DFT results

We ran HSE06 hybrid DFT on an O vacancy near the interface of amorphous SiO2 on amorphous InGaZnO4 (2.2 Å into the amorphous InGaZnO4 from interface 1, at a site bonded to 1 Ga + 1 In + 1 Zn) (remark: one site in one model; a metastable level; the glass itself may hold the carrier; this method missed its lab check) and found that its (+1/0) charge transition level above the VBM of amorphous InGaZnO$_4$ is 1.87 eV, its trap depth below the conduction band of amorphous InGaZnO$_4$, +1/0 transition is 0.75 eV, its (+1/0) charge transition level above the VBM of amorphous SiO$_2$ is 2.24 eV and its trap depth below the conduction band of amorphous SiO$_2$, +1/0 transition is 5.23 eV.
When oxygen vacancy (V_O) close to the interface between amorphous Al$_2$O$_3$ and amorphous InGaZnO$_4$ (d = 6.6 Å from interface 2 into a-InGaZnO$_4$, first shell 2 Ga / 1 In / 1 Zn) is calculated with HISS (remark: one site in one model; a metastable level in HSE06; the glass itself may hold the carrier; includes a wider rearrangement of the stack; not converged with the cell's size; a lower structure may be missing; the same calculation in HSE06 missed its lab check), the (+2/+1) charge transition level above the VBM of amorphous InGaZnO$_4$ is 3.18 eV.